First-principles data

Crystal & Space group & System & Method & Remark & Result \\
\hline
amorphous InGaZnO4 with a low mass density of 5.53 g cm⁻³ & - & In atom (neighbours O at 2.07, 2.08, 2.09, 2.11 and 2.20 Å; nearest metal In at 2.98 Å; 2.6 Å from the defect) at interstitial H (charge +1; as a hydroxyl; nearest metals In at 2.5 Å, In at 2.6 Å, Ga at 2.9 Å, In at 3.2 Å and In at 3.5 Å) & r2SCAN ΔSCF & not checked against measurements; a learned potential made the glass; without the cell's charged background, about 0.2 eV higher per unit of positive charge & XPS chemical shift ΔEb of the In 3d level relative to its mean in the defect-free film 0.49 eV \\
hydroxylated Al2O3(0001) of the α phase, with 15.3 bridging OH groups per nm² & - & reaction O-H* + WCl6 → O-WCl5* + HCl (first ligand exchange), slab area 1.37 nm² per cell & transition-state theory on r2SCAN+rVV10 & this method missed its lab check on barriers; a higher saddle may lie on the way; the saddle covers only a later part of the step & log10 of the rate constant of crossing the barrier in s⁻¹ from the start of the path at 100 °C 10.5; log10 of the rate constant of crossing the barrier in s⁻¹ from the start of the path at 200 °C 11.0; log10 of the rate constant of crossing the barrier in s⁻¹ from the start of the path at 300 °C 11.3; log10 of the rate constant of crossing the barrier in s⁻¹ from the start of the path at 400 °C 11.6 \\
first transition state in the aqueous oxidation of the Si-H bond of Si(SiH3)2(OH)-H (a cluster model of silicon) by H2O2 & - & 3 further explicit waters, etchant at 1 mol/L, multistep oxidation; at this point: Si-O forms and H transfer & B3LYP-D4/C-PCM & - & silicon–hydrogen separation along the bond to the leaving group 1.543 Å; imaginary frequency magnitude 280 cm^-1; r(Si–O, forming) 2.001 Å; ∠(forming bond, bond to LG) 174 degrees \\
Ga_1 on clean InP(110) & - & - & r2SCAN+rVV10 & - & nearest-neighbor P distance at the saddle point of the minimum-barrier hop 2.61 Å; perpendicular height at the transition state for the most favourable hop, referenced to the clean surface's highest atom 1.29 Å; q_Bader at the saddle point of the easiest hop 0.32 e; absolute Hirshfeld spin moment of the adatom at the saddle point of the easiest hop 0.40 μB \\
a-Ga-Zn-O (cation ratio Ga:Zn = 1:1) & - & Zn atom (neighbours O at 1.92, 1.94 and 2.08 Å; H at 1.59 Å; nearest metal Zn at 2.83 Å; 1.59 Å from the defect) at interstitial H (charge -1; as H on metal; nearest metals Zn at 1.6 Å, Zn at 1.8 Å, Ga at 3.1 Å, Ga at 3.1 Å and Zn at 3.3 Å) & r2SCAN ΔSCF & not checked against measurements; a learned potential made the glass; usually not the lowest form at this charge; without the cell's charged background, about 0.2 eV higher per unit of positive charge & XPS chemical shift ΔEb of the Zn 2p level relative to its mean in the defect-free film -0.14 eV \\
MgSiO3 glass & - & reaction Si-O + H2 → Si-H + H-O of one molecule with one Si-O bond, scission of one typical 1.68 Å bond, first shell of attacked Si: 4 O, of departing O: 2 Si + 1 Mg, O-centered angles involving this bond 90° and 154° & rev-vdW-DF2 on r2SCAN+rVV10 geometries & not checked against measurements; a learned potential made the glass; the search is unsure in glasses with a metal & relative energy ΔE of the reactant complex (free gas + empty glass = 0) -0.03 eV \\
the reaction SiH2I2* → SiHI2* + H* on Ni/Si-terminated NiSi(111) precovered with 1.3 iPr-amd per nm² & - & 1.54 nm² cell, iPr-amd: N,N'-diisopropylacetamidinate & rev-vdW-DF2 & this method missed its lab check on clean surfaces' barriers & reverse activation barrier from the separately adsorbed products 1.29 eV \\
near-interface N dangling bond back-bonded to two Si for Si3N4 on polar GaN faces & - & 3.3 Å into the amorphous Si3N4 from interface 1, the Ga face, (0001), of GaN against Si3N4, total charge 0, reaction: N• + H2 → N-H + H & RPBE + transition-state theory with a kT/h prefactor & one path at one site in one model; not checked against measurements & base-10 logarithm of the reverse rate constant (s⁻¹) including zero-point energy at 125 °C 7.9; base-10 logarithm of the reverse rate constant (s⁻¹) including zero-point energy at 400 °C 10.2 \\
reaction of HF with the germanium silicate model compound GeF3-OSi(OH)3 to break the Ge–O bond under aqueous conditions & - & associative pathway, second alternative to the lowest one located, 3 additional explicit waters, etchant concentration 1 mol/L & r2SCAN-D4/SMD//B3LYP-D4 & this method missed its lab check; rough, as a constrained structure stands in for a saddle & Δ‡G at 25 °C (greatest increase from the reactants or any preceding local minimum) 44.1 kJ mol⁻¹ \\
interstitial O near the interface of amorphous SiO2 on monolayer MoS2 & - & 0.1 Å into the monolayer MoS2 from interface 1, bonded to 1 S at charge 0, bonded to 1 S at charge -2 & HSE06+D3(BJ) & one site in one model; one charge is only metastable; a charge may be bound only by the small cell; this method missed its lab check & vertical charge transition level (-1 → 0, at the charge--1 geometry) above the valence band edge of monolayer MoS2 1.80 eV; E_relax after vertical transition (-1 → 0) 0.42 eV; mass-weighted displacement ΔQ between charge states 0 and -1 4.1 amu^½ Å \\
H-adsorbed cubic TaN(100) (θ = 15.6 H/nm², initially adsorbate-free surface) & - & reaction 1/2 H2(g) → H(surface), 0.77 nm^2 surface supercell & r2SCAN+rVV10 & not checked against measurements; a rebuilt layer, which a real surface needn't reach; r2SCAN+rVV10's magnetism here may be an artefact; the slab may be too thin; the starting surface has a lower form & average ΔE of reaction over the coverage range from zero to the present coverage -0.45 eV; mean energy change of the reaction on going from 10.4 nm⁻² to this coverage -0.62 eV \\
GaSb & F-43m & in uniaxial strain normal to (110), lateral lattice held & r²SCAN & - & minimum phonon frequency over q-points commensurate with a small supercell at a tensile strain of 21% (excluding acoustic modes at Γ, imaginary given as negative) 1.14 THz \\
the reaction C6H6* → CHCHCHCHCHCH* on Pt(111) & - & - & RPBE//rev-vdW-DF2 & not checked against measurements & reaction energy at infinite separation of the adsorbed species 1.03 eV \\
hydroxylated m-HfO2(-111) (terminal OH: 2.3 per nm², bridging OH: 2.3 per nm²) & - & ordered monolayer of the silanetriol C18H40O3Si (O-H* + R-Si(OH)3 → O-Si(OH)2R* + H2O, R = octadecyl), surface density 4.58 molecules per nm², 2 in each cell & BEEF-vdW on rev-vdW-DF2 geometries & this kind of calculation missed its lab check; such changes were mostly too negative; the silanes aren't cross-linked & work function change upon coating (vacuum level shift, no band bending) -0.02 eV \\
elementary step Ir(hfac)(CO)2* → Ir(hfac)(CO)* + CO* on Al-precovered Ir(111) (11.2 Al/nm²) & - & 1.61 nm² cell, hfac: hexafluoroacetylacetonate & r2SCAN+rVV10//rev-vdW-DF2 & the same calculation in rev-vdW-DF2 missed its lab check on clean surfaces' barriers; the surface itself rearranges; it may split as it lands; the search may have missed a lower arrangement of the layer & ETS − EIS, with the adsorbed reactant as initial state 0.95 eV \\
amorphous indium gallium zinc oxide with an atomic ratio of In:Ga:Zn = 1:3:6 & - & O atom (bonded to 2 In and 2 Zn at 2.03 to 2.16 Å), quenched structure 6, no defects & r²SCAN & such values missed their lab check; a learned potential made the glass; the sign means little, as η is near 1 & ¹⁷O QCC (C_Q) 3.18 MHz; electric field gradient asymmetry parameter 0.98 \\
surface reaction SiCl2_ad → SiCl_ad + Cl_ad on Si-terminated Mo3Si(110) in the presence of 14.8 coadsorbed F per nm² & - & cell cross-section 1.35 nm^2 & harmonic transition-state theory on r2SCAN+rVV10//rev-vdW-DF2 & the same calculation in rev-vdW-DF2 missed its lab check on clean surfaces' barriers; the layer has a lower arrangement that the search missed; the barrier may be too high, as the path starts above the reactants' lowest state; the surface itself rearranges; counts from the reactant's rearranged layer; the top may be too high, as its layer is in a higher form than the reactant's; may include a further rebuilding of the surface; any barrier to entering the layer is left out; only an estimate, as no saddle converged & log10 γ (reaction probability per gas-phase collision with the surface, no blocking by the layer, 300 °C) 0.0 \\
ZnF2 (110) surface & - & ligand transfer F* + HCOOH → HCOO* + HF, which hands HCOO to a top Zn atom (originally bonded to 5 F), 1.65 nm^2 surface supercell & ωB97M-V//r2SCAN+rVV10 & not checked against measurements; the product has a lower form & ΔE_rxn (separated reactants → separated products) -0.16 eV; reaction energy of the product desorption step 0.64 eV \\
H_i near Al2O3/As-terminated GaAs(001) & - & 3.5 Å into the amorphous Al2O3 from interface 2, the lower As-terminated (001) face of GaAs against Al2O3, bonded to 1 O at charge +1, bonded to 1 Al at charge -1, Fermi level at the VBM of GaAs, against H2 molecules & HISS & one site in one model; its depth differs with its charge; not checked against measurements & E_f (q = -1) 1.32 eV \\
Aurivillius-phase SrBi2Ta2O9 & Cmc21 & Ru_Bi & r2SCAN with HSE06 band edges & a further charge may be stable & lowest thermodynamically stable charge state -1 e \\
the gas-phase dissociative ionization e⁻ + CrO2(OH)(OiPr) → CrO2(OH)⁺ + OiPr + 2 e⁻ & - & - & r2SCAN-D4//ωB97X-D3(BJ) & not checked against measurements & thermochemical onset at 0 K 13.46 eV \\
the gas-phase ligand exchange Mo(CH2CHCH2)Cp(CO)2 + SiH(CH3)3 → MoHCp(CO)2 + Si(CH2CHCH2)(CH3)3 & - & - & ωB97X-D3(BJ) & - & length of the newly formed Mo–H bond in the first product 1.67 Å; Mayer bond order (MBO) of the newly formed Mo–H bond in the first product 0.80; first product's Hirshfeld charge on molybdenum 0.36 e; newly formed Si–C bond distance in product 2 1.89 Å; MBO(Si–C) for the new bond in the second product 1.03; Hirshfeld charge on Si in the second product 0.39 e \\
F-43m 3C-SiC with S impurities filling 3.12% of the Si sites (N_S = 1.5×10²¹ cm⁻³) & - & neutral impurities periodically arranged on sites of 3m symmetry, cell dimensions from r2SCAN for the undoped crystal & r²SCAN & not checked against measurements & average bond length around S 1.987 Å; smallest first-neighbour distance around sulfur 1.807 Å; largest first-shell S–neighbor separation 2.528 Å; S off-center displacement 0.54 Å; average nearest-neighbor distance of the replaced atom in the undoped crystal 1.887 Å; mean linear strain ε_lin if the fixed-cell constraint were released 0.094 % \\
bare C54-TiSi2(001) & - & C atom (in C6H18N3Ti; bonded to 3 H and N; 5.1 Å above the adsorbate-free surface's top heavy atom; one of 5 alike) of reacted TiCp(NMe2)3 (split into C6H18N3Ti (on Si and Ti) and C5H5 (on Ti)), coverage 0.64 per nm² & r2SCAN ΔSCF on r2SCAN+rVV10 geometries & not checked against measurements; the thin slab distorts; the surface is metastable, as it has a lower form; other products may be lower; the hole is probably overscreened in this small cell; a charge-transfer final state, so the main line may lie higher & core-level C 1s binding-energy shift (relative to C bonded to 3 H and N in gaseous TiCp(NMe2)3, after adding the adsorbate-free surface's work function) -0.91 eV; final-state (screening) part of the C 1s shift (relative to C bonded to 3 H and N in gaseous TiCp(NMe2)3, after adding the adsorbate-free surface's work function) -1.58 eV \\
hydroxylated hexagonal La2O3(0001), with 10.0 OH per nm² & - & band of the O-H stretch of hydrogen-bonded OH bonded to Hf and two La (one mode per cell) at the reacting site after the step O-HfCl3* + H2O → O-HfCl2(OH)* + HCl (earlier: HfCl4 binds at O-H and loses Cl as HCl), 1.2 nm² cell & PBEsol & not checked against measurements; one of several forms of this termination; the product may have lower forms; rough, from few k-points & absolute IR intensity A per cell (E ∥ surface, both directions summed) 2500 km/mol \\
(101) surface of α-cristobalite SiO2 with 4.9 Q³ silanols/nm² & - & band of the C-C stretch of CH bonded to two C and Hf (the lower in wavenumber of 2 such; one mode per cell) at the reacting site after the step O-Hf(C5H5)(NMe2)2* → O-HfH(C5H5)(NMe2)* + MeN=CH2 (earlier: HfCp(NMe2)3 binds at O-H and loses NMe2 as HNMe2), supercell cross-section 1.6 nm² & r2SCAN+rVV10 & such values missed their lab check in r2SCAN+rVV10; the product may have lower forms & harmonic vibrational frequency 1149 cm^-1; harmonic frequency with H replaced by D 1089 cm^-1 \\
O interstitial near the interface of SiO2 on the (0001) and (000-1) faces of 4H-SiC, model 3 & - & 4.6 Å into 4H-SiC from interface 1, Si face (0001) of 4H-SiC against SiO2, bonded to 1 C + 1 Si at charge 0 and to 3 Si at charge -2 & TASK & one site in one model; the same calculation in HSE06 missed its lab check & U_eff (q = -1) -1.58 eV \\
hydroxylated m-ZrO2(001) with 7.5 bridging OH/nm² & - & band of the O-H stretch of hydrogen-bonded OH bonded to two Zr (2 modes per cell) at the reacting site before the step O-H* + HfCl4 → O-HfCl3* + HCl, supercell cross-section 1.1 nm² & PBEsol & not checked against measurements & integrated IR absorption intensity per cell, polarised along the surface normal 5.3 km/mol \\
clean Al(111) & - & band of the C-C stretch of CH bonded to two C (the 2nd highest in wavenumber of 4 such; 2 modes per cell) at the reacting site after the step RuCp2 → Ru(C5H5)* + C5H5*, supercell cross-section 1.1 nm² & r2SCAN+rVV10 & the product may have lower forms & average length of the stretching bonds 1.418 Å; longitudinal Cartesian force constant between the bonded atoms 27.9 eV/Å²; proportion of the band due to the named motion 73 % \\
AlN(10-10) terminated by one OH per top Al and one H per top N, after OH→Br substitution of 2.2 per nm² & - & 0.93 nm^2 surface supercell & HSE06//r2SCAN+rVV10 & the starting surface has a lower form & vacuum-level shift ΔE_vac from the unmodified surface, with the slab-interior potential as reference 0.65 eV \\
clean Ru(0001) & - & band of the C-H stretch of CH bonded to two C and Ru (the lower in wavenumber of 2 such; 4 modes per cell) at the reacting site after the step RuCp2 → Ru(C5H5)* + C5H5*, supercell cross-section 1.0 nm² & rev-vdW-DF2 & the product may have lower forms & average length of the stretching bonds 1.094 Å \\
Sn-doped Pbcn HfO2 (6.25 cat.% Sn) & - & polar-phase (001) in-plane lattice, ε∥ = -2%, this phase in its lowest-energy epitaxial orientation, single quasirandom Hf30Sn2O64 supercell & r2SCAN+rVV10 & not checked against measurements & energy relative to the polar orthorhombic Pca2_1 film 5.4 meV per formula unit \\